Computed values

Calculations on the reaction Al(CH3)2F* → Al(CH3)F* + CH3* on Al-terminated Ni2Al3(10-11) with RPBE//rev-vdW-DF2 yield an activation barrier from the adsorbed reactant of 0.38 eV and an energy of the transition state relative to the gas-phase reactant of -0.73 eV.
With r2SCAN ΔSCF on r2SCAN+rVV10 geometries, we obtain for a C atom (bonded to 2 H, C and Zn; one of 2 alike) of intact adsorbed ZnEt2 on (10-10) face of beta-Si3N4 bearing 4.5 NH2 and 4.5 NH species per square nanometre (surface concentration Γ = 0.76 nm⁻²) (remark: its lab check passed, but had no case like this) a core-level C 1s binding energy (from the vacuum level of the adsorbate-free surface, calibrated to one measured line) of 287.65 eV.
Calculations on Ru(cymene)(chd) adsorbed on Ru(0001) precovered with 5.0 O per nm² (1.59 nm² cell, chd: 1,3-cyclohexadiene, cymene: p-cymene) with rev-vdW-DF2 yield a net Bader charge on the adsorbate of 0.28 e, a work function change on adsorption of -1.23 eV and a highest harmonic wavenumber of the adsorbate of 3111 cm-1.
With HSE06 on r2SCAN geometries, we obtain for a Ga atom (bonded to 4 O at 1.83 to 1.91 Å) in amorphous In-Ga-Zn oxide (In:Ga:Zn = 2:3:1) (defect-free, quenched sample 8) (remark: such values missed their lab check; a learned potential made the glass; the sign means little, as η is near 1) a quadrupole coupling C_Q of ⁷¹Ga of 16.5 MHz.
With GGA-PBEsol, we obtain for t-HfO2 (P42/nmc) with 3.12% C on the anion sites and 3.12% compensating O vacancies (per O site) (variable-cell relaxation to zero stress, Hf32C2O60 supercell) (remark: not checked against measurements; the tetragonal cell is distorted, and is tetragonal only on average) a shortest edge of the pseudocubic cell of 5.064 Å, a middle edge of the pseudocubic cell of 5.078 Å and a longest edge of the pseudocubic cell of 5.134 Å.
With HSE, we obtain for C_O–Sc_Hf in ferroelectric orthorhombic hafnium(IV) oxide (charge 0, spin 1/2, on the O site with 3 Hf at a mean 2.10 Å, about C1 symmetry, nucleus: Hf with 6 O at 2.09 to 2.36 Å and 1 C at 2.21 Å, 2.21 Å from the atom with the most spin) (remark: this charge is never the stable one; the electron may be partly the host's own) a net spin on the atom (in its Voronoi cell) of 0.044 electrons, a net s spin on the atom (in its PAW sphere) of 0.001 electrons, a net p spin on the atom (in its PAW sphere) of 0.003 electrons and a net d spin on the atom (in its PAW sphere) of 0.031 electrons.
With r²SCAN, we obtain for an O atom (bonded to 1 In and 2 Ga; 3.02 Å from the defect) at interstitial H (charge +1; as a hydroxyl; nearest metals Ga at 2.5 Å, Ga at 2.7 Å, Ga at 2.7 Å, In at 2.7 Å and Ga at 3.3 Å) in amorphous In-Ga oxide (In:Ga = 1:2) (remark: not checked against measurements; a learned potential made the glass; without the cell's charged background, about 0.2 eV higher per unit of positive charge; with the core hole its sign may differ) an initial-state O 1s binding-energy shift (relative to its element's mean in the defect-free film) of 0.05 eV and an initial-state O 1s binding-energy shift (relative to the same atom without the defect) of 0.20 eV.
Calculations on the band of the antisymmetric C-H stretch of CH3 bonded to three Mo (one mode per cell) at the reacting site after the step AlMe2(OiPr) → AlMe(OiPr)* + Me* on uncovered (110) face of molybdenum (computational cell 1.1 nm² in area) with r2SCAN+rVV10 (remark: the product may have lower forms) yield a mean length of the stretching bonds of 1.122 Å and a Cartesian force constant between the bond's two atoms (along the bond) of 23.4 eV/Å².
With GGA-PBEsol, we obtain for Sb diffusion along the Σ11 (113)[1-10] symmetric tilt grain boundary in fcc Rh (remark: the same calculation in r2SCAN missed its lab check) an energy of the substitutional Sb above the most stable state of Sb there of 0.00 eV and an energy of the pair of substitutional Sb and a vacancy on Rh sites above the most stable state of Sb there of 1.13 eV.
With HSE, we obtain for Cl_O–Ga_Al in α-aluminum(III) oxide (charge 0, spin 1/2, about C1 symmetry, nucleus: O with 3 Al at 1.81 to 1.93 Å and 1 Ga at 1.90 Å, 1.9 Å from the atom with the most spin) (remark: this charge is never the stable one) an isotropic ¹⁷O hyperfine coupling a of -155 MHz, an axial ¹⁷O hyperfine coupling b (A∥ = a + 2b) of -19.3 MHz, a quadrupole coupling eQVzz/h of ¹⁷O of 1.58 MHz, a field-gradient asymmetry η of 0.73, a net spin on the atom (in its Voronoi cell) of 0.117 electrons and a net s spin on the atom (in its PAW sphere) of 0.017 electrons.
Calculations on the band of the umbrella of CH3 bonded to C (one mode per cell) at the reacting site after the step Hf-O-H* + ZnEt2 → Hf-O-ZnEt* + C2H6 (earlier: HfCl4 binds at O-H and loses Cl as HCl, then H2O replaces the grafted group's Cl with OH, releasing HCl (three times)) on OH-terminated α-cristobalite SiO2(101) with 4.9 single Si-OH groups per nm² (computational cell 1.6 nm² in area) with r2SCAN+rVV10 (remark: such values missed their lab check in r2SCAN+rVV10; the product may have lower forms) yield a harmonic wavenumber of 1388 cm-1.
With r2SCAN+rVV10//rev-vdW-DF2, we obtain for the reaction AlHCl2* → AlCl2* + H* on Al/Ru-terminated RuAl(110) (remark: this method puts whole depositions too far uphill; the slab's lower magnetic state isn't used) a reaction energy (each species adsorbed separately) of 0.05 eV.
With rev-vdW-DF2, we obtain for H2O2* on Ir(111) at an EtCp precoverage of 1.9 nm⁻² (slab area 1.61 × 10⁻¹⁴ cm² per cell) (remark: this method missed its lab check on clean surfaces) an adsorption energy (negative if bound) of -0.72 eV.
With RPBE//rev-vdW-DF2, we obtain for the reaction Hf(N(CH3)2)Cp(NH)* → Hf(N(CH3)2)(Cp)* + NH* on Hf/N-terminated HfN(100) (remark: this method puts whole depositions too far uphill) a reaction energy (each species adsorbed separately) of 1.49 eV.
With HSE, we obtain for La on Sb's site in BiSbTe3 [P2/m] (an ordered alloy) a distance from the La atom to its nearest neighbour, Te (charge 0) of 3.20 Å and a displacement of the La atom from the lattice site (charge 0) of 0.04 Å.
Calculations on CdS [F-43m] (in tension along [100], other stresses relaxed) with r²SCAN (remark: past the first instability in r2SCAN) yield a distance between the Cd-S neighbours that the load stretches most (at 40% tensile strain) of 2.759 Å, a distance between the Cd-S neighbours that the load stretches most (at 42.5% tensile strain) of 2.782 Å, a distance between the Cd-S neighbours that the load stretches most (at 45% tensile strain) of 2.805 Å, a distance between the Cd-S neighbours that the load stretches most (at 47.5% tensile strain) of 2.829 Å, a distance between the Cd-S neighbours that the load stretches most (at 50% tensile strain) of 2.851 Å and a distance between the Cd-S neighbours that the load stretches most (at 52.5% tensile strain) of 2.870 Å.
Calculations on a shorted capacitor of tetragonal (P4mm) KNbO3 (001) between SrO-ended SrNbO3(001) electrodes (17 cation planes thick, ending in NbO2, cubic perovskite SrNbO3 strained to fit the film, started as one domain, polarity named as it started) with LDA on r2SCAN+rVV10 geometries (remark: not checked against measurements; the film split into two opposed domains, so its polarization and field are only means; sensitive to the k-mesh; carriers spilled into the film in r2SCAN+rVV10, so barriers and fields reflect a pinned band edge, not the interface; rough, as the potential in the film isn't linear) yield an out-of-plane electric field in the film (negative if it opposes the polarization) of 0.3 MV/cm.
With r²SCAN, we obtain for N-doped amorphous Ga-Zn-O (one N_O, Ga:Zn = 1:1) (O site, pre-defect bonds 1.85/1.89 Å to Ga and 1.97 Å to Zn, E_F = E_C, vs. ½N2 and ½O2) (remark: a learned potential made the glass; not checked against measurements, and a related check on crystals missed; one site in one model; includes a lasting rearrangement of the glass) a formation energy (charge -1) of 3.27 eV.
With DD-r2SCAN + one-dimensional multiphonon theory with HSE06 coupling, we obtain for the point defect S_O in α-quartz germanium(IV) oxide (total magnetic moment 1 μB for q = +1 and 0 μB for q = 0) (remark: the same atoms are lower as another defect; such values missed their lab check badly, and real capture can be far faster) a direct multiphonon capture cross-section at 300 K (hole capture at charge 0) of 4.3e-23 cm².
With r2SCAN+rVV10, we obtain for the band of the umbrella of CH3 bonded to N (mixed with the antisymmetric deformation of CH3 bonded to Si; 2 modes per cell) at the reacting site after the step SiMe3(NMe2) → SiMe3* + NMe2* on uncovered (110) face of copper (computational cell 1.1 nm² in area) (remark: such values missed their lab check in r2SCAN+rVV10; the product may have lower forms) a harmonic wavenumber (intensity-weighted mean) of 1422 cm-1 and a harmonic wavenumber with D in place of H of 1092 cm-1.
Calculations on cleavage through a sheet of interstitial Fe in the (111) plane of Si [Fd-3m] (1.95 Fe per nm² or 1 per 4 primitive cells of the plane, neutral cell, cut between atomic planes 2.36 Å apart) with r²SCAN yield a rigid separation energy (at a rigid opening of 0.25 Å) of 0.243 J/m², a rigid separation energy (at a rigid opening of 0.45 Å) of 0.607 J/m², a rigid separation energy (at a rigid opening of 0.53 Å) of 0.764 J/m², a rigid separation energy (at a rigid opening of 0.65 Å) of 0.998 J/m², a rigid separation energy (at a rigid opening of 0.9 Å) of 1.457 J/m² and a rigid separation energy (at a rigid opening of 1.4 Å) of 2.180 J/m².
With r²SCAN, we obtain for an O atom (bonded to 2 In, 1 Ga and 1 Zn; 3.34 Å from the defect) at an O vacancy (charge 0; the missing O was bonded to 4 In; nearest metals In at 2.0 Å, In at 2.1 Å, In at 2.2 Å, In at 2.6 Å and Ga at 3.5 Å) in amorphous In-Ga-Zn oxide (In:Ga:Zn = 3:1:2) (remark: not checked against measurements; a learned potential made the glass; includes a lasting rearrangement of the glass; with the core hole its sign may differ) an initial-state O 1s binding-energy shift (relative to its element's mean in the defect-free film) of 0.27 eV and an initial-state O 1s binding-energy shift (relative to the same atom without the defect) of 0.00 eV.
Calculations on Ba-doped m-Hf0.75Zr0.25O2 (P21/c), 6.25 cat% Ba, with 3.12% compensating O vacancies (zero stress, one Hf23Zr7Ba2O62 special quasirandom structure (SQS)) with LDA (remark: not checked against measurements) yield a shortest edge of the pseudocubic cell of 5.045 Å, a middle edge of the pseudocubic cell of 5.207 Å and a longest edge of the pseudocubic cell of 5.232 Å.
With G0W0@ωB97X-D3(BJ)//ωB97X-D3(BJ), we obtain for gaseous OsI2 (name: osmium diiodide) (remark: not checked against measurements) a binding energy of occupied level 7 (counted from the highest, with levels of like energy grouped) of 12.1 eV, a binding energy of occupied level 8 (counted from the highest, with levels of like energy grouped) of 12.7 eV, a binding energy of occupied level 9 (counted from the highest, with levels of like energy grouped) of 12.8 eV, a binding energy of occupied level 10 (counted from the highest, with levels of like energy grouped) of 13.5 eV, a binding energy of occupied level 11 (counted from the highest, with levels of like energy grouped) of 20.9 eV and a binding energy of occupied level 12 (counted from the highest, with levels of like energy grouped) of 21.5 eV.